Computed values

monoclinic Al4 Na1 Zr1 in Pm, monoclinic, substitutional Zn on the Al site (site 1 of 4), 1/16 substitution by DFT-LDA => density of states N(E) averaged over approximately E_F ± 0.4 eV 0.463 states/eV per atom
MnFeNi2 in I-4m2 by DFT-LDA => density of states N(E) averaged over approximately E_F ± 0.4 eV 1.591 states/eV per atom, spin polarization near E_F 0.92 %, largest atomic spin magnetic moment 0.446 μ_B
triclinic Co3 Ni2 Si10 in P-1, triclinic, substitutional Mn on the Ni site, 1/4 substitution by r2SCAN meta-GGA => density of states N(E) averaged over approximately E_F ± 0.4 eV 0.316 states/eV per atom
CuGaGe2O6 in R3 by r²SCAN+SOC => density of states N(E) averaged over approximately E_F ± 0.4 eV 0.087 states/eV per atom